{"formula": "ZrSc4N5", "sg": "Immm", "case": "(010)-oriented surface, 8.9 Å thick film", "xc": "r²SCAN", "remark": "doubtful", "work function Φ [eV]": 2.34}
{"formula": "HfSnS2Te2", "sg": "Imma", "case": "neutral Sn-on-Hf antisite, 24-atom cell, from the pure elements", "xc": "GGA-PBEsol", "formation energy [eV]": 2.80}
{"formula": "LuSn2", "case": "(001) film, about 8 Å thick, with Y for the outermost Lu", "xc": "GGA-PBEsol", "⟨dNN⟩ [Å]": 3.004, "thickness t measured between outermost atomic centres [Å]": 6.647, "nearest-neighbour distance from a substitution site to the rest of the slab [Å]": 3.073}
{"formula": "Fe2Pd4SeS3", "sg": "Cm", "xc": "GGA-PBEsol", "E_f [eV/atom]": -0.41}
{"formula": "RhSc4Mg3", "sg": "P4/mmm", "case": "neutral Sc monovacancy (VSc) (13-fold site), 32-atom simulation cell", "xc": "r2SCAN+D3(BJ)-ATM", "remark": "doubtful", "net magnetic moment of the simulation cell (spin only) [μB]": 2.817}
{"formula": "Sr2Pd4Ge3Si", "sg": "P-4m2", "case": "Pt substituting for Pd (site 3 of 3), 1 in 16", "xc": "HSEsol", "DOS within ~0.4 eV of EF [states/eV per atom]": 0.412}
{"formula": "NbBa2N3", "sg": "C2/c", "case": "(001)-oriented surface, 6.6 Å thick film", "xc": "GGA-PBEsol", "E_vac − E_VBM [eV]": 3.56}
{"formula": "SnPt3S4Se4", "sg": "Cm", "case": "sheet, 2 layers", "xc": "HSE12+SOC", "remark": "doubtful", "electron affinity (EA) [eV]": 4.84}
{"formula": "CrFeNi14", "sg": "P4/mmm", "case": "Au substituting for Ni (site 1 of 5), 1 in 28", "xc": "vdW-DF2", "DOS within ~0.4 eV of EF [states/eV per atom]": 1.460, "spin polarisation near the Fermi level [%]": -21.78, "net magnetic moment of the simulation cell (spin only) [μB]": 19.86, "maximum atom-resolved spin moment [μB]": 2.740}
{"formula": "ZrCd3", "sg": "Pm-3m", "case": "(111) surface, 7.5 Å film", "xc": "HSE03", "DOS within ~0.2 eV of EF [states/eV per atom]": 0.851}
{"formula": "GaFe15Ge4", "sg": "P4/mmm", "case": "Si substituting for Ge (SiGe) (site 2 of 2), x_Si = 12.5%", "xc": "r²SCAN", "DOS within ~0.4 eV of EF [states/eV per atom]": 0.467, "spin polarisation near the Fermi level [%]": -4.62, "net magnetic moment of the simulation cell (spin only) [μB]": 76.36, "maximum atom-resolved spin moment [μB]": 2.730}
{"formula": "NbScO4", "sg": "C2/m", "xc": "DFT-LDA", "me* [m_e]": 0.98}
{"formula": "BaAuIn2Ge", "sg": "I4mm", "xc": "r²SCAN", "cell length a [Å]": 4.691, "c [Å]": 11.78, "density ρ [g cm⁻³]": 8.157, "⟨dNN⟩ [Å]": 2.856, "shortest interatomic distance [Å]": 2.576}
{"formula": "Pt3Rh", "sg": "Pm-3m", "xc": "PBEsol+DMFT", "calculated bandgap energy [eV]": 0.00}
{"formula": "Pt5W", "sg": "Cmmm", "xc": "WC", "DOS within ~0.2 eV of EF [states/eV per atom]": 0.920}
{"formula": "SnGe3STe2Se", "sg": "P1", "xc": "SevenNet-l3i5 (machine-learned potential)", "bulk modulus K [GPa]": 29}
{"formula": "La2RhSe", "sg": "R-3m", "case": "(11-20) surface, 4.1 Å film", "xc": "r²SCAN", "⟨dNN⟩ [Å]": 2.687, "separation of the film's two opposite outermost atomic planes [Å]": 2.475, "shortest interatomic distance [Å]": 2.593}
{"formula": "Ir8Fe", "sg": "I4/mmm", "case": "(100)-oriented surface, 8.1 Å thick film", "xc": "r²SCAN", "remark": "doubtful", "work function Φ [eV]": 4.88}
{"formula": "Nb2MnS6", "sg": "C2/m", "case": "atomically thin sheet, 2-layer-thick film", "xc": "HSE", "remark": "not the ground state", "net spin moment [μB per atom]": 0.33}
{"formula": "Ca4Mg", "sg": "P-421c", "case": "(110) surface, 19.9 Å film", "xc": "vdW-DF2", "remark": "doubtful: it includes the strain energy of another functional's geometry", "surface energy σ [J/m2]": 0.38}
{"formula": "CaBe2Ge2-type Pd2SrSb2", "case": "(100)-oriented surface, 9.3 Å thick film", "xc": "r²SCAN", "DOS within ~0.2 eV of EF [states/eV per atom]": 0.439}
{"formula": "WGe2", "sg": "I4/mmm", "case": "Ni substituting for Ge, 5.56% Ni", "xc": "HSE", "DOS within ~0.4 eV of EF [states/eV per atom]": 0.262}
{"formula": "La6GeAs3S2", "sg": "P-1", "case": "neutral S interstitial (S_i), 36-atom simulation cell", "xc": "r²SCAN", "max. displacement of host atoms [Å]": 0.252}
{"formula": "GaInP2", "sg": "R-3m", "xc": "r²SCAN", "cell length a [Å]": 3.997, "c [Å]": 40.11}